tetragonal YRhBi₂ (space group I4/mmm)
functional: r2SCAN+rVV10
absorption cross section per unit volume of a small sphere in water from 400 to 700 nm: 18 μm²/μm³
absorption cross section per unit volume of a small sphere in water from 700 to 1350 nm: 5.1 μm²/μm³

Y2MgNi4Ga3 (space group P-4m2)
functional: r2SCAN
Ni–Ga nearest-neighbor distance: 2.37 Å
Mg–Ni nearest-neighbor distance: 2.52 Å
Y–Ni nearest-neighbor distance: 3.04 Å